Calculated properties

wurtzite-type Zn0.67Mg0.33O containing La at 8.33% of cation sites and charge-balancing cation vacancies at 4.17% of cation sites, stress-free, one quasi-random Zn26Mg16La4O48 cell
functional: HSE
remark: not checked against measurements
piezoelectrically stiffened longitudinal sound velocity along the c axis: 6.11 km s⁻¹

rock salt MgO, P_{i}, with the pure elements as reservoirs
functional: HSE
remark: a lower state may be missing; an unsure finite-size correction; not checked against measurements
E_form at the VBM (q = +5): -3.78 eV

wurtzite AlN alloyed with Zn and Hf at 16.7% and 16.7% of the cation sites, respectively, stress-free, one quasi-random Al32Zn8Hf8N48 cell
functional: r2SCAN+rVV10
mean Born effective charge of aluminum at right angles to the c axis: 2.63 e
mean Born effective charge of aluminum parallel to the c axis: 2.76 e
mean Born effective charge of zinc at right angles to the c axis: 1.83 e
mean Born effective charge of zinc parallel to the c axis: 1.96 e
mean Born effective charge of hafnium at right angles to the c axis: 3.62 e
mean Born effective charge of hafnium parallel to the c axis: 4.10 e

clean Si(001)-2×1, band of the wag of SiH2 bonded to C and Ge (mixed with the rock of CH3 bonded to Si; one mode per cell) at the reacting site after the step SiH3CH3(g) → SiH2CH3* + H* (at neighbouring atoms of two dimers in one row (bare Ge and bare Ge)), 2.4 nm² cell
functional: rev-vdW-DF2
remark: not checked against measurements; the product may have lower forms
IIR per cell (E ⊥ surface): 6.0 km/mol

amorphous In-Ga-Zn oxide (In:Ga:Zn = 4:2:3), O atom (neighbours In at 2.11 Å (which has 5 O), In at 2.14 Å (6 O), In at 2.18 Å (5 O); 2.56 Å from the defect) at an O vacancy (charge +2; the missing O was bonded to 1 In, 2 Ga and 1 Zn; nearest metals In at 2.2 Å, Ga at 2.2 Å, Ga at 2.4 Å, Zn at 3.1 Å and Ga at 3.2 Å)
functional: r2SCAN with half a core hole
remark: such values missed their lab check; a learned potential made the glass; the structure isn't a minimum in HSE06
O K-edge XAS onset shift vs. the same atom in the defect-free structure: -0.17 eV
E_centroid(with defect) − E_centroid(without defect) for the same atom's O K-edge absorption: -0.19 eV

N on O's site in amorphous InGaZnO4 of low density (5.24 g/cm³), at an O site originally bonded to Zn at 2.00 Å, In at 2.04 Å, In at 2.05 Å
functional: HISS
remark: a learned potential made the glass; not checked against measurements, and a related check on crystals missed; a single hole may be bound too weakly; one site in one model
trap depth Ec − Et (0/+1): 0.84 eV
trap depth Ec − Et (-1/0): 1.05 eV
trap level Et − Ev (0/+1): 2.45 eV
trap level Et − Ev (-1/0): 2.24 eV

freestanding MoS2 monolayer with adsorbed SiH2Cl2, coverage 0.72 per nm², intact
functional: ωB97M-V//r2SCAN+rVV10
remark: not checked against measurements
adsorption energy E_ads (negative = exothermic): -0.40 eV

loss of one Cl atom from adsorbed SiHCl to the Mo(111) surface, leaving SiH* and Cl*
functional: harmonic transition-state theory on optB88-vdW//rev-vdW-DF2
remark: the same calculation in rev-vdW-DF2 missed its lab check on barriers; no saddle, as the path falls straight to the products; a reactant or product has no intact minimum
log10 of the reverse rate constant in s⁻¹ at 300 °C, per site at unit coverages: -1.3

F-terminated bixbyite Y2O3(111) (3.1 F nm⁻²), reaction Y(CH3)* + 2 F* → Y vacancy + YF2(CH3)(g) at a top Y atom (originally bonded to 3 O and 3 F), 1.94 nm² cell
functional: r2SCAN+rVV10
remark: not checked against measurements
desorption energy of the etching product: 8.42 eV

gas-phase dissociative electron attachment e⁻ + SeCl(OEt) → Se(OEt)⁻ + Cl
functional: r2SCAN-D4//ωB97X-D3(BJ)
remark: not checked against measurements
thermodynamic energy threshold E_thr at 0 K: 0.94 eV

SiC (F-43m), boron on a silicon site at an antiphase domain boundary lying on (110), after sliding sideways from the ideal structure, charge -1
functional: PBEsol on r2SCAN geometries
remark: not checked against measurements; the reference site may not be converged
segregation energy at the site closest to the fault plane (negative = bound): -0.617 eV

amorphous SiO2 with 4.1 OH per 100 Å² of surface, reaction Mo(CO)6 → Mo(CO)5* + CO, 1.45 nm² cell, gas at 10 Pa
functional: transition-state theory on ωB97M-V//r2SCAN+rVV10
remark: r2SCAN+rVV10 missed its lab check on sticking probabilities; one patch of a glass that a learned potential made; the slab has a lower form
Arrhenius activation energy Ea with the adsorbed state as initial state, T = 250 °C: 0.98 eV
log10[k(250 °C)/s⁻¹] for the adsorbed precursor state reacting: 3.8
log10 of the backward rate constant (s⁻¹) at 250 °C: 8.9
log10 of the reaction probability per surface collision at 250 °C: -7.3

the gas-phase silylation HfI4 + Si2H6 → Hf(SiH3)I3 + SiH3I
functional: ωB97X-D3(BJ)
ΔS‡ (298 K, 1 bar, singlet path, vs. separated reactants): -168.4 J/(mol K)
zero-point energy correction to the activation enthalpy from separated reactants (singlet pathway): 6.0 kJ mol⁻¹

HNMe2 adsorbed on GaN(0001), with OH on three in four of the top Ga atoms and H2O on the rest, coverage 0.95 per nm², reacted: C2H8N (with H from the surface, unbound)
functional: ωB97M-V//r2SCAN+rVV10
remark: not checked against measurements; the slab has an unscreened polarization field; the surface is metastable, as it has a lower form; other products may be lower
E_ads for reactive adsorption from the gas phase (negative if exothermic): -1.12 eV

β-Si3N4, Ti_{Si}, charge -2, spin 1, about Cs symmetry, nucleus: Si with 4 N at 1.72 to 1.74 Å, 4.66 Å from the atom with the most spin
functional: r2SCAN on HSE06 geometries
remark: the isotropic part lacks core polarization
²⁹Si Fermi contact term: -16.0 MHz
anisotropic part b of the silicon-29 hyperfine interaction (where A∥ = a + 2b): -0.77 MHz

non-crystalline In–Ga–Zn oxide with [In]:[Ga]:[Zn] = 1:1:4, O atom (neighbours Ga at 1.80 Å (which has 4 O), Zn at 1.97 Å (4 O), In at 2.30 Å (6 O); 2.45 Å from the defect) at interstitial H (charge -1; as H on metal; nearest metals In at 1.8 Å, Ga at 2.4 Å, Zn at 2.6 Å, Zn at 2.7 Å and Ga at 3.3 Å)
functional: r²SCAN
remark: not checked against measurements; a learned potential made the glass; usually not the lowest form at this charge; without the cell's charged background, about 0.2 eV higher per unit of positive charge; with the core hole its sign may differ
initial-state O 1s core-level binding energy shift relative to the O average in the defect-free film: -0.30 eV
initial-state O 1s core-level shift (CLS) from the same atom's binding energy in the pristine structure: -0.85 eV

an intermediate of the gas-phase insertion CrO2Cl2 + SiH2 → CrO2(SiH2Cl)Cl, singlet, with both the old and the new bonds
functional: PW6B95-D3(BJ)//ωB97X-D3(BJ)
remark: not checked against measurements
H − H(separated reactants) at 298 K: -114.0 kJ mol⁻¹

bare Ru(0001), bis(ethylcyclopentadienyl)ruthenium adsorbed on a full inhibitor layer of pyridine (bound by pyridine → pyridine*; 2.5 per nm²), 1.57 nm² cell
functional: r2SCAN+rVV10
remark: not checked against measurements
E_ads of the molecule (negative = bound): -0.93 eV

clean TiN(100) surface, surface Ti atom (bonded to 5 N, and to N of the adsorbate; 0.1 Å below the adsorbate-free surface's top heavy atom) beside intact adsorbed trisilylamine, coverage 0.86 per nm²
functional: r2SCAN+rVV10
remark: at best metastable, as a reacted form is lower
shortest Ti–N bond: 2.02 Å
maximum Ti–N bond length: 2.25 Å
length of the Ti-N bond to the adsorbed species: 2.41 Å

Heusler LiAg2In, (111) top surface, current in that plane and perpendicular to [10-1], single crystal with fully diffuse surfaces
functional: r2SCAN + a Boltzmann size-effect model
remark: not checked against measurements; its bulk resistivity comes from a calculation that missed its lab check
resistivity of a 5 nm wide square wire at 295 K: 24.8 μΩ cm
resistivity of a 10 nm wide square wire at 295 K: 16.0 μΩ cm
resistivity of a 20 nm wide square wire at 295 K: 11.6 μΩ cm

gaseous NMe, name: methylnitrogen
functional: ωB97M-V//ωB97X-D3(BJ)
remark: not checked against measurements
IE_v: 10.92 eV
ionization energy (adiabatic, cation rearranged): 7.56 eV

gas-phase reaction cyclo[CH(SiI3)CHCHCHCH] → cyclo[C(SiI2)CHCHCHCH] + HI
functional: r2SCAN-D4//PBE0-D3(BJ)
remark: not checked against measurements
molar reaction enthalpy at 298 K: 246.5 kJ mol⁻¹

rhombohedral LaAlO3 (R-3c), N on O's site, charge +3, atom: Al with 4 O at 1.72 to 1.96 Å and 1 N at 1.83 Å, 1.8 Å from the defect
functional: HSE06 ΔSCF on r2SCAN geometries
remark: such values missed their lab check, which had only other elements
Al 2p BE shift vs. pristine crystal: 0.24 eV

a free-standing (011) film of 12 cation layers cut from polar orthorhombic (Pca21) HfO2, polar axis c, with 1 × (F⁻ added on the positive face and O replaced by F on the negative face) per 37 Å² cell
functional: r2SCAN+rVV10
remark: not checked against measurements
ECoN in cation layer 7 (numbered from the positive face of the polarization): 6.8
ECoN in cation layer 8 (numbered from the positive face of the polarization): 6.8
ECoN in cation layer 9 (numbered from the positive face of the polarization): 6.8
ECoN in cation layer 10 (numbered from the positive face of the polarization): 6.7
ECoN in cation layer 11 (numbered from the positive face of the polarization): 6.8
ECoN in cation layer 12 (numbered from the positive face of the polarization): 5.3

amorphous In-Ga oxide (In:Ga = 1:5), Ga atom (bonded to 4 O; 3.86 Å from the defect) at interstitial H (charge +1; as a hydroxyl; nearest metals In at 2.4 Å, Ga at 2.5 Å, In at 2.6 Å, Ga at 3.0 Å and Ga at 3.4 Å)
functional: r²SCAN
remark: such values missed their lab check; a learned potential made the glass
NQCC C_Q for Ga-71: -13.7 MHz
asymmetry parameter η of the electric field gradient tensor: 0.41

clean W(110), reaction Ru(EtCp)2 → C14H17Ru* + H* (by C-H scission; Ru(EtCp)2 = bis(ethylcyclopentadienyl)ruthenium) at a full inhibitor layer of aniline (bound by aniline → C6H6N* + ½ H2; 2.0 per nm²), 1.48 nm² cell, gas at 10 Pa
functional: transition-state theory on rev-vdW-DF2//r2SCAN+rVV10
remark: not checked against measurements; with estimated vibrations
Arrhenius activation energy Ea with the adsorbed state as initial state, T = 250 °C: 0.30 eV
log10[k(250 °C)/s⁻¹] for the adsorbed precursor state reacting: 9.7
log10 of the backward rate constant (s⁻¹) at 250 °C: 5.1
log10 of the reaction probability per surface collision at 250 °C: -0.6

amorphous In-Zn oxide (In:Zn = 1:3), In atom (bonded to 6 O; 3.13 Å from the defect) at interstitial H (charge -1; as H on metal; nearest metals Zn at 1.6 Å, Zn at 1.9 Å, In at 2.9 Å, Zn at 3.0 Å and Zn at 3.0 Å)
functional: r²SCAN
remark: not checked against measurements; a learned potential made the glass; usually not the lowest form at this charge; without the cell's charged background, about 0.2 eV higher per unit of positive charge; with the core hole its sign may differ
initial-state In 1s core-level binding energy shift relative to the In average in the defect-free film: 0.20 eV
initial-state In 1s core-level shift (CLS) from the same atom's binding energy in the pristine structure: 0.14 eV

lone Rh atom on a substrate-free h-BN monolayer having a single vacancy at an B site, where it lands
functional: r2SCAN+rVV10
QTAIM charge of Rh: 0.90 e
Hirshfeld magnetic moment of Rh: 0.00 μB
net spin magnetization: 0 μB
shortest Rh-N distance: 1.89 Å

gas-phase dissociative electron attachment e⁻ + In(allyl)3 → In(allyl)2 + allyl⁻
functional: B2GP-PLYP-D3(BJ)//ωB97X-D3(BJ)
remark: not checked against measurements
thermodynamic energy threshold E_thr at 0 K: 1.44 eV

the gas-phase dissociative ionization e⁻ + LaCl2I → LaClI⁺ + Cl + 2 e⁻
functional: ωB97M-V//ωB97X-D3(BJ)
remark: not checked against measurements
thermodynamic energy threshold E_thr at 0 K: 11.29 eV

homoepitaxial Cu adatom at a close-packed step of Cu(100), Zn solute atoms sitting in every other site of the step edge
functional: r2SCAN+rVV10
remark: the added element's arrangement is assumed
energy change for attachment to the step from the lower terrace, relative to the terrace site: -0.422 eV

isolated GeO2(110) slab of 5 cation planes built from the α-PbO2-like Pbcn phase, indexed on a 4.3 × 5.3 × 4.8 Å cell, bare
functional: r2SCAN+rVV10
remark: not checked against measurements
in-plane surface stress τ in the direction of the 4.77 Å cell vector (positive in tension): -2.68 N/m
in-plane surface stress normal to the 4.77 Å lattice vector (positive = tensile): -2.24 N/m
magnitude of the surface stress fxy (x along the 4.77 Å cell edge): 0.00 N/m